Computed values

| crystal | space group | functional | result | experiment |
|---|---|---|---|---|
| monoclinic TaS2Cl2 | C2/m, No. 12 | r2SCAN+D4 | density 4.79 g/cm^3; formation energy with respect to competing phases 28 meV/atom | - |
| cubic Ba4NaB3N6 | Im-3m, No. 229 | DFT-r2SCAN | density 4.62 g/cm^3; formation energy with respect to competing phases -39 meV/atom; E_coh per atom 5.22 eV atom⁻¹ | density 4.61 g/cm³ (cubic, calculated from X-ray cell) |
| orthorhombic OsY3 | Pnma, No. 62 | DFT-r2SCAN | density 7.05 g/cm^3; formation energy with respect to competing phases -19 meV/atom; E_coh per atom 5.35 eV atom⁻¹; density of states at the Fermi level 0.66 per eV per atom | - |
| monoclinic Ni5As5Te3 | C2/m, No. 12 | DFT-r2SCAN | density 6.66 g/cm^3; formation energy with respect to competing phases 113 meV/atom; E_coh per atom 3.57 eV atom⁻¹; density of states at the Fermi level 0.45 per eV per atom | - |
| cubic AlCu22Yb6 | Fm-3m, No. 225 | DFT-r2SCAN | density 9.37 g/cm^3; formation energy with respect to competing phases 12 meV/atom; E_coh per atom 3.69 eV atom⁻¹; density of states at the Fermi level 0.46 per eV per atom | - |
| hexagonal Sn3Hf6C4 | P-6m2, No. 187 | DFT-PBEsol | density 11.62 g/cm^3; formation energy with respect to competing phases 15 meV/atom; density of states at the Fermi level 0.29 per eV per atom | - |
| orthorhombic Sn2Sr3O7 | Cmcm, No. 63 | DFT-r2SCAN | density 5.97 g/cm^3; formation energy with respect to competing phases 1 meV/atom; E_coh per atom 5.22 eV atom⁻¹ | - |
| rhombohedral AlAu2O2 | R-3m, No. 166 | DFT-r2SCAN | density 12.41 g/cm^3; E_coh per atom 4.71 eV atom⁻¹; density of states at the Fermi level 0.10 per eV per atom | - |
| orthorhombic Sn29Ni16La12Sr4Sb3 | Cmm2, No. 35 | DFT-r2SCAN | density 7.39 g/cm^3; formation energy with respect to competing phases 21 meV/atom; density of states at the Fermi level 0.42 per eV per atom | - |
| monoclinic Nb2Sn2O7 | C2, No. 5 | DFT-r2SCAN | density 5.69 g/cm^3; E_coh per atom 5.86 eV atom⁻¹ | - |
| tetragonal ordered Hf1.5Ti0.5Po | P4mm, No. 99 | r2SCAN+D4 | density 10.82 g/cm^3; formation energy with respect to competing phases 17 meV/atom; density of states at the Fermi level 0.52 per eV per atom | - |
| Sr2Ca3V3O13 | P1 | r2SCAN+rVV10 | density 3.74 g/cm^3; formation energy with respect to competing phases 12 meV/atom; E_coh per atom 6.05 eV atom⁻¹ | - |
| tetragonal AlAu5Ca | I-4m2, No. 119 | DFT-r2SCAN | density 13.21 g/cm^3; formation energy with respect to competing phases 13 meV/atom; E_coh per atom 3.77 eV atom⁻¹; density of states at the Fermi level 0.33 per eV per atom | - |
| Ag7BeCdIn23As16Se16 | P1 | HSEsol | density 5.71 g/cm^3; formation energy with respect to competing phases 19 meV/atom | - |
| orthorhombic Ni4Mg3P4 | Immm, No. 71 | DFT-r2SCAN | density 4.95 g/cm^3; formation energy with respect to competing phases 48 meV/atom; E_coh per atom 4.00 eV atom⁻¹; density of states at the Fermi level 0.40 per eV per atom | - |
| hexagonal Mo2In3Te4Se3 | P-6, No. 174 | r2SCAN+rVV10 | density 6.13 g/cm^3; formation energy with respect to competing phases 80 meV/atom; E_coh per atom 3.61 eV atom⁻¹ | - |